First-principles data

Task: estimate the r²SCAN result for a neutral O vacancy in KTaO3 (Pm-3m).
Answer: total magnetic moment change ΔM upon vacancy formation 0.00 μ_B

Task: estimate the r²SCAN result for a neutral titanium vacancy (VTi) in TiPt3 (Pmmn).
Answer: total magnetic moment change ΔM upon vacancy formation 0.00 μ_B

Q: What does r²SCAN give for a neutral oxygen vacancy (VO) in zircon-type ZrSiO4?
A: The total magnetic moment change ΔM upon vacancy formation is 0.00 μ_B.